Formula & Space group & System & Theory & Remark & Result \\
\hline
wurtzite AlN & P6$_3$mc, #186 & V$_{Al}$–Si$_{Al}$ complex, charge 0, spin 1, about C1 symmetry, nucleus: Al with 4 N at 1.87 to 1.90 Å, 1.87 Å from the atom with the most spin & HSE06 & - & aluminum-27 nuclear quadrupole coupling eQV_zz/h 3.06 MHz; electric field gradient asymmetry parameter 0.65; ∫(ρ↑ − ρ↓) dV over the atom's Voronoi cell 0.000 electrons; net s-electron spin within the atom's projector augmented-wave sphere -0.003 electrons; net p-electron spin within the atom's projector augmented-wave sphere -0.005 electrons; d-projected spin magnetization within the atom's PAW sphere 0.004 electrons \\
(V_O + H) complex near the interface of a HfO$_2$/SiO$_2$ stack on a Si(001) substrate (model 2) & - & 1.0 Å inside the amorphous SiO$_2$ layer from interface 1, the top (001) Si face & HISS & one site in one model; the same calculation in HSE06 missed its lab check & energy of the +1/0 charge transition level above the valence-band maximum of silicon 0.53 eV \\
amorphous InGaZnO_x (In/Ga/Zn molar ratio 2/3/1) & - & O atom (bonded to 3 In; 2.57 Å from the defect) at an O vacancy (charge +2; the missing O was bonded to 1 In and 2 Ga; nearest metals Ga at 1.9 Å, In at 2.0 Å, Ga at 2.2 Å, In at 2.9 Å and Ga at 3.6 Å) & r2SCAN & not checked against measurements; a learned potential made the glass; includes a lasting rearrangement of the glass; without the cell's charged background, about 0.2 eV higher per unit of positive charge; with the core hole its sign may differ & initial-state O 1s core-level binding energy shift relative to the O average in the defect-free film -0.16 eV; defect-induced initial-state shift in the O 1s binding energy of the same atom 0.17 eV \\
C & P6$_3$/mmc, #194 & graphite-type structure, (10-10)[-12-10] shear, all other stress components relaxed & r2SCAN+rVV10 & past the first instability in r2SCAN+rVV10 & ε$_⊥$ (normal to the slip plane) at shear strain γ = 21% 2.3 %; ε$_⊥$ (normal to the slip plane) at shear strain γ = 24.5% 3.2 %; ε$_⊥$ (normal to the slip plane) at shear strain γ = 25.4% 3.4 %; ε$_⊥$ (normal to the slip plane) at shear strain γ = 26.2% 3.6 %; ε$_⊥$ (normal to the slip plane) at shear strain γ = 28% 4.1 %; ε$_⊥$ (normal to the slip plane) at shear strain γ = 31.5% 5.5 % \\
α-cristobalite SiO2(101) with 4.9 single silanols per nm² & - & N atom (in H3N2Ni; bonded to H, N and Ni; accepting an H bond from O) of the adsorbed product of the step O-Ni(acac)* + N2H4 → O-Ni(NHNH2)* + Hacac (earlier: Ni(acac)2 binds at O-H and loses acac as Hacac), coverage 0.61 per nm² & r2SCAN on r2SCAN+rVV10 geometries & the product may have lower forms & Bader charge on N in the ground state -0.68 e; q$_{Bader}$(N) with the core hole (hole charge included) -0.76 e; core-hole-induced increase in the adsorbate's Bader electron count (overestimates CT) 0.31 \\
wurtzite GaN & - & V$_{Ga}$–S$_{N}$ complex, charge 0, spin 1, about C1 symmetry, nucleus: S with 3 Ga at 2.25 to 2.29 Å, part of the defect, 3.07 Å from the atom with the most spin & HSE06 & the isotropic part lacks core polarization & A$_{iso}$(³³S) 18.1 MHz; b(³³S) [A∥ = a + 2b] 2.26 MHz \\
an Al vacancy near the interface of SiO2 on the polar faces of Al0.25Ga0.75N & - & 1.4 Å into the Al0.25Ga0.75N from interface 2, the N face, (000-1), of Al0.25Ga0.75N against SiO2, at a site bonded to 4 N & HSE06 & one site in one model; the defect moves or rebonds away from this site & total spin magnetization in charge state +1 2 Bohr magnetons; R$_{min}$(N-N) across the vacancy (charge +1) 1.28 Å; peak single-atom spin from Hirshfeld population analysis, on N, in the +1 charge state 0.96 Bohr magnetons \\
W-site Pd in amorphous W$_{50}$Si$_{20}$N$_{30}$ & - & mean of the per-site values & RPBE on r2SCAN geometries & not checked against measurements; a learned potential made the glass & substitutional formation energy referenced to bulk Pd and bulk W 0.49 eV \\
Si2N2O & Cmc21 & Au migration by the interstitial mechanism, path: the lowest for long-range travel along one line, charge +1 & PBEsol & not checked against measurements & activation energy for migration 0.55 eV; ΔV$_m$ (> 0 if the migration barrier rises under compression) 6.3 Å^3; strain derivative of the migration barrier for biaxial strain in the (001) plane (tensile positive) -109 meV/%; strain derivative of the migration barrier for uniaxial stress along [100] (tensile strain positive) -11 meV/% \\
Ru & P6$_3$/mmc, #194 & interstitial H paired with Si substituting for Ru, 96-site supercell, pair separation 3.30 Å, 3 common host neighbors, H coordinated by 6 Ru & RPBE on rescaled r2SCAN geometries & not checked against measurements & pair binding energy (positive when binding is favorable) 0.037 eV \\
anatase TiO$_2$ co-doped with 3 V and 1 Li on Ti sites per 16 formula units & - & energetically preferred among sampled configurations, mechanically free, P1 structure, axes a ≤ b of the anatase parent cell & PBEsol & the same calculation in r2SCAN+rVV10 missed its lab check; the cell is polar, so this may be a frozen ferroelectric's response & a-axis soft-mode frequency 69 cm^-1; soft-mode frequency (E ∥ b) 56 cm^-1; polar soft-mode frequency ω$_{SM}$ along c 334 cm^-1; Δε$_{soft}$/ε$_{ion}$ along a 0.17; relative contribution of the soft mode to the lattice dielectric constant along b 0.34; soft-mode fraction of the ionic dielectric constant along c 0.09 \\
a shorted capacitor of tetragonal (P4mm) PbTiO3 (001) between SrO-ended SrRuO3(001) electrodes & - & 17 cation planes thick, ending in TiO2, cubic perovskite SrRuO3 strained to fit the film, abrupt single-domain model, with Nb in place of all the outermost cations at its top interface, polarized away from the top interface & RPBE on r2SCAN+rVV10 geometries & the same calculation in HSE06 missed its lab check; sensitive to the k-mesh; carriers spilled into the film in r2SCAN+rVV10, so barriers and fields reflect a pinned band edge, not the interface; electrons in the film probably pin an interface's barrier & electron barrier Φ$_e$ at the interface with negative bound polarization charge 0.22 eV; electron barrier height for polarization directed toward the interface -0.30 eV; hole Schottky barrier height with polarization pointing away from the interface 1.52 eV; Schottky barrier for holes Φ$_{Bp}$ (P toward the contact) 2.04 eV \\
gaseous WClBr2 & - & name: dibromochlorotungsten & G0W0@ωB97X-D3(BJ)//ωB97X-D3(BJ) & not checked against measurements & negative of the energy of occupied level 7 relative to vacuum, counted from the highest, degenerate levels grouped 12.3 eV; negative of the energy of occupied level 8 relative to vacuum, counted from the highest, degenerate levels grouped 13.0 eV; negative of the energy of occupied level 9 relative to vacuum, counted from the highest, degenerate levels grouped 13.1 eV; negative of the energy of occupied level 10 relative to vacuum, counted from the highest, degenerate levels grouped 13.3 eV; negative of the energy of occupied level 11 relative to vacuum, counted from the highest, degenerate levels grouped 14.1 eV; negative of the energy of occupied level 12 relative to vacuum, counted from the highest, degenerate levels grouped 24.2 eV \\
reaction of Sn(CH$_3$O)$_2$(CH$_3$)$_2$ with CH$_3$OH to form Sn(CH$_3$O)$_3$(CH$_3$) and CH$_4$ in the gas phase & - & - & ωB97M-V//ωB97X-D3(BJ) & - & enthalpy change of the reaction at 298 K -43.5 kJ/mol; Gibbs free energy change for the reaction at 100 °C and 1 bar -28.1 kJ/mol; Gibbs free energy change for the reaction at 200 °C and 1 bar -24.3 kJ/mol; Gibbs free energy change for the reaction at 300 °C and 1 bar -20.6 kJ/mol; Gibbs free energy change for the reaction at 400 °C and 1 bar -16.8 kJ/mol \\
surface reaction CH$_2$CHCHCH* + O* ⟶ CH$_2$CHCCH* + OH* on the Rh(100) slab & - & - & RPBE//rev-vdW-DF2 & - & activation energy relative to the separately adsorbed reactants 1.28 eV \\
a-In-Zn-O (cation ratio In:Zn = 1:1) & - & Zn atom (neighbours O at 1.95, 2.02 and 2.02 Å; H at 1.60 Å; nearest metal Zn at 2.77 Å; 1.6 Å from the defect) at an O vacancy holding one H (charge +1; as H on metal; the missing O was bonded to 1 In and 2 Zn; nearest metals Zn at 1.8 Å, Zn at 1.9 Å, In at 2.4 Å, In at 3.4 Å and Zn at 3.5 Å) & HSE06 ΔSCF on r2SCAN geometries & not checked against measurements; a learned potential made the glass; without the cell's charged background, about 0.2 eV higher per unit of positive charge & Zn 2p BE shift vs. mean Zn BE of the defect-free film 0.44 eV \\
diamond cubic Si & - & point defect Rh$_{i}$, charge +1, spin 1, about Td symmetry, nucleus: Si with 4 Si at 2.35 Å, 4.75 Å from the atom with the most spin, mean of 4 alike & HSE06 & the isotropic part lacks core polarization & ²⁹Si principal hyperfine coupling constant (smallest in magnitude) 0.90 MHz; median-magnitude eigenvalue of A(²⁹Si) 1.16 MHz; largest-magnitude principal component of A(²⁹Si) 1.16 MHz \\
YAl$_3$N$_4$ & Cm, #8 & point defect Re$_{Y}$, alloy with an ordered atomic arrangement & G₀W₀@r2SCAN + r2SCAN relaxation energies & spin-orbit coupling matters here, and is left out; less sure for a partly filled d or f shell; a charge may not be stable; an unsure finite-size correction; the carriers may be the host's own; the host's gap may be too narrow; not converged with the cell's size; not checked against measurements & charge-state transition level (4+/3+) referenced to the VBM 0.20 eV \\
hydroxylated hexagonal La2O3(0001), with 10.0 OH per nm² & - & C atom (in C2H3O2; bonded to 2 O and C) of reacted acetic acid (split into C2H3O2 (on La) and H (on O)), coverage 0.83 per nm² & HSE06 ΔSCF on r2SCAN+rVV10 geometries & its lab check passed, but had no case like this; one of several forms of this termination; the surface is metastable, as it has a lower form; other products may be lower; a little less sure, as it converged slowly & C 1s binding energy (referenced to the vacuum level of the adsorbate-free surface, calibrated to one measured line) 292.63 eV \\
reaction Si$_2$H$_6$* → 2 SiH$_3$* on Si-terminated NiSi$_2$(111) precovered with 15.6 Ni per nm² & - & supercell area of 1.15 nm² & harmonic transition-state theory on rev-vdW-DF2 & this method missed its lab check on clean surfaces' barriers; the surface itself rearranges; an adsorbate has partly split & decadic logarithm of the forward rate coefficient in s⁻¹ at 200 °C 9.6; decadic logarithm of the forward rate coefficient in s⁻¹ at 300 °C 10.3; decadic logarithm of the forward rate coefficient in s⁻¹ at 400 °C 10.8 \\
tetragonal PbTiO3 & - & Ce on Pb's site & DD-RSH-CAM & less sure for a partly filled d or f shell; not checked against measurements & charge-state transition level (2+/1+) referenced to the VBM 1.17 eV; charge-state transition level (2+/1+) under the CBM 2.69 eV \\
normal spinel MgAl$_2$O$_4$ & - & point defect Pd$_{i}$ & r2SCAN & the guest may have taken a host atom's site & QTAIM charge of the Pd atom with the defect in the +4 charge state 1.50 e \\
MoOCl$_4$* + SiI$_3$* → MoOCl$_3$* + SiClI$_3$* on Mo$_5$Si$_3$(110) (Si termination) & - & - & r2SCAN+rVV10//rev-vdW-DF2 & the same calculation in rev-vdW-DF2 missed its lab check; a much lower path may exist; the path's real top is probably higher; only an estimate, as no saddle converged & activation energy relative to the separately adsorbed reactants 2.58 eV \\
MgO & Fm-3m, #225 & V$_{Mg}$–Sc$_{Mg}$ complex, charge +2, spin 3/2, about C2v symmetry, nucleus: O with 6 Mg at 2.09 to 2.13 Å, 5.12 Å from the atom with the most spin, mean of 2 alike & HSE06 & - & net p-electron spin within the atom's projector augmented-wave sphere 0.027 electrons \\
the reaction Ir(EtCp)(chd)(g) + 39/4 O2(g) → Ir(s) + C6H6(g) + 7 CO2(g) + 11/2 H2O(g) & - & chd: 1,3-cyclohexadiene & ωB97M-V with measured sublimation enthalpies & this method missed its lab check & reaction enthalpy ΔH at T = 298 K -42.55 eV \\
AuAl2 & Fm-3m & interstitial B, most stable site, B taken from B2H6 with release of H2 & r2SCAN+rVV10 on rescaled r2SCAN geometries & not checked against measurements; the lowest interstitial has a host atom off its site, which may take a high barrier to reach & dissolution energy neglecting zero-point vibrations 2.73 eV; ΔE$_{sol}$ (with r2SCAN ZPE correction) 2.36 eV \\
ZrO$_2$ & Pca2$_1$, #29 & polar orthorhombic cell, lattice parameters b < c < a, shear along [001] on (110), other stresses fully relaxed & r2SCAN & this method missed its lab check; the functionals may not fail in the same way; the crystal gives way abruptly & ideal shear strength (first maximum of the true stress) 5.61 GPa \\
three-Si-backbonded C dangling bond plus SH near the interface between SiO$_2$ and the polar faces of 4H-SiC & - & 1.0 Å into the 4H-SiC from its (000-1) carbon-face interface with SiO$_2$ (interface 2) & HSE06 & one site in one model; shallow levels aren't counted; a lower structure may be missing; a nearby site is lower; a lower state of another sort isn't counted; its depth differs with its charge & stable charge state at the VBM of 4H-SiC 1 e; lowest-formation-energy charge state at the 4H-SiC conduction band minimum 0.00 e \\
ZrCp(NMe2)3 adsorbed on hydroxylated bixbyite In2O3(111), with 3.4 bridging OH per nm² & - & adsorbed as the whole molecule, 0.56 per square nanometre & r2SCAN+rVV10 & not checked against measurements; a bond of the surface opens & E$_{ads}$ (negative for stable adsorption) -1.76 eV \\
a-Ga-Zn-O (cation ratio Ga:Zn = 2:1) & - & Zn atom (bonded to 4 O; 3.81 Å from the defect) at an O vacancy (charge 0; the missing O was bonded to 2 Ga and 1 Zn; nearest metals Ga at 1.7 Å, Zn at 1.7 Å, Ga at 2.4 Å, Ga at 3.2 Å and Ga at 3.5 Å) & r2SCAN & not checked against measurements; a learned potential made the glass; with the core hole its sign may differ & initial-state Zn 1s core-level binding energy shift relative to the Zn average in the defect-free film 0.11 eV; defect-induced initial-state shift in the Zn 1s binding energy of the same atom 0.05 eV \\
amorphous Ga-Zn oxide (Ga:Zn = 1:1) & - & O atom (bonded to 2 Ga and 1 Zn; 2.71 Å from the defect) at interstitial H (charge +1; as a hydroxyl; nearest metals Ga at 2.3 Å, Zn at 2.4 Å, Zn at 2.5 Å, Ga at 2.7 Å and Ga at 2.8 Å) & r2SCAN & such values missed their lab check; a learned potential made the glass & ¹⁷O quadrupole coupling C_Q (eQV_zz/h) 5.21 MHz; quadrupolar asymmetry parameter η$_Q$ 0.38 \\
fluorinated α-Al2O3(0001), with 15.3 F per nm² & - & ligand transfer F* + TaCl5 → Cl* + TaFCl4, which hands Cl to a top Al atom (originally bonded to 3 O and 3 F), 1.37 nm² cell & transition-state theory on r2SCAN+rVV10 & this method missed its lab check on barriers; a lower path may exist; a surface atom is also pulled from its site; the products lie above the transition state & common logarithm of the reaction frequency per free site in s⁻¹ at 150 °C, gas supplied at 1 Torr -22.9; common logarithm of the reaction frequency per free site in s⁻¹ at 250 °C, gas supplied at 1 Torr -18.4; common logarithm of the reaction frequency per free site in s⁻¹ at 350 °C, gas supplied at 1 Torr -15.2; lg(k/s⁻¹) at 150 °C, reactant already adsorbed -14.5; lg(k/s⁻¹) at 250 °C, reactant already adsorbed -9.3; lg(k/s⁻¹) at 350 °C, reactant already adsorbed -5.7 \\